Simulation summary

According to HSE06 hybrid DFT, Cs2Tl2NiPdSe4 [#25] (1/1 SL) has a mean Ni–neighbor distance (4 nearest neighbors) of 2.400 Å.